Computed values

Formula & Case & Theory & Remark & Shortest H(molecule)–H(inhibitor) distance [angstrom] & h(Ru) of the precursor above the uppermost heavy atom of the unperturbed layer [angstrom] & net Bader charge of the adsorbed molecule [e] \\
\hline
bare Ru(0001) slab & tricarbonyl(1,3-cyclohexadiene)ruthenium adsorbed on a full inhibitor layer of pyridine (bound by pyridine → pyridine*; 2.5 per nm²), 1.57 nm² periodic slab model & r²SCAN+rVV10 & it binds more strongly between the inhibitors & 2.04 & 3.4 & -0.02 \\